Simulation summary

1. NbCu2 (I4/mmm, tetragonal): PBEsol+DMFT calculated band gap 0.00 eV
2. Ge3Se4O2 (P1), -2.4% biaxial strain in the (010) plane: PBEsol calculated band gap 1.25 eV
3. Sb6S3Se2Te4 (Cm, monoclinic): HSE06+D3(BJ) calculated band gap 0.45 eV
4. Li2SrSnTe3Se (Cm, monoclinic): HSE06 calculated band gap 1.46 eV